Computed values

## rutile MgF2 in P42/mnm, La on Mg's site
DFT (r2SCAN) results
distance from the La atom to its nearest neighbour, F (charge +1): 2.26 Å
displacement of the La atom from the lattice site (charge +1): 0.31 Å